amorphous SiO2 with 4.1 OH per nm², reaction O-H* + MoCl5 → O-MoCl4* + HCl at a full inhibitor layer of butylphosphonic acid (bound by BuPO3H2 + OH* → PC4H10O3* + H2O; 3.4 per nm²), less one molecule per cell,, 1.45 nm² cell / HSE06-D3(BJ)//r2SCAN+rVV10 (remark: not checked against measurements; from a constrained structure, not a true saddle; one patch of a glass that a learned potential made; the slab has a lower form) / transition-state level, with the zero of energy at the separated reactants: 0.25 eV / E_a from the adsorbed state: 2.08 eV / shift of the transition-state energy by the inhibitor, inhibited less uninhibited surface, each at its best site: 0.76 eV
clean Ru(0001) surface, reaction TiCl4 → TiCl3* + Cl* at a full inhibitor layer of acetylacetone (enol) (bound by Hacac → C5H7O2* + ½ H2; 2.5 per nm²), surface cell area 1.57 nm² / r2SCAN+rVV10 (remark: not checked against measurements; from a constrained structure, not a true saddle; other bonds change too; the inhibitors move aside, over an unknown barrier; the top may be a constrained point on the way into the layer) / transition-state level, with the zero of energy at the separated reactants: -0.59 eV / shift of the transition-state energy by the inhibitor, inhibited less uninhibited surface, each at its best site: 2.74 eV
clean W(110) surface, reaction Hf(OiPr)4 → Hf(OiPr)3* + OiPr* (Hf(OiPr)4 = tetraisopropoxohafnium) at a full inhibitor layer of bis(dimethylamino)dimethylsilane (bound by SiMe2(NMe2)2 → SiC4H12N* + C2H6N*; 1.3 per nm²), less one molecule per cell,, surface cell area 1.48 nm² / optB88-vdW//r2SCAN+rVV10 (remark: not checked against measurements) / transition-state level, with the zero of energy at the separated reactants: -2.37 eV / E_a from the adsorbed state: 0.39 eV / shift of the transition-state energy by the inhibitor, inhibited less uninhibited surface, each at its best site: 0.68 eV / energy of the adsorbed products relative to the separated reactants: -2.52 eV
amorphous Si₃N₄ with 4.3×10¹⁴ cm⁻² NH₂ and 4.3×10¹⁴ cm⁻² NH, reaction [C5HF6O2]* + MoCl5 → Cl* + [C5HF6O2]MoCl4 at a full inhibitor layer of hexafluoroacetylacetone (enol) (bound by Hhfac + NH2* → C5HO2F6* + NH3; 1.7 per nm²), surface cell area 1.16 nm² / rev-vdW-DF2//r2SCAN+rVV10 (remark: not checked against measurements; a higher saddle may lie on the way; its edge-sharing tetrahedra may be unusually reactive; one patch of a glass that a learned potential made; the slab has a lower form) / transition-state level, with the zero of energy at the separated reactants: 1.81 eV / E_a from the adsorbed state: 2.30 eV
a-Al₂O₃ slab with 7.2 surface OH per nm², reaction [C4H12NSi]* + Mo(MeCp)(CO)2(NO) → [C4H12NSi]Mo(MeCp)(CO)(NO)* + CO (Mo(MeCp)(CO)2(NO) = dicarbonyl(methylcyclopentadienyl)(nitrosyl)molybdenum) at a full inhibitor layer of bis(dimethylamino)dimethylsilane (bound by SiMe2(NMe2)2 + H* → SiC4H12N* + C2H7N; 1.8 per nm²), less one molecule per cell,, surface cell area 1.11 nm² / r2SCAN+rVV10 (remark: not checked against measurements; an unconfirmed saddle; one patch of a glass that a learned potential made; the slab has a lower form) / transition-state level, with the zero of energy at the separated reactants: 1.07 eV / E_a from the adsorbed state: 2.14 eV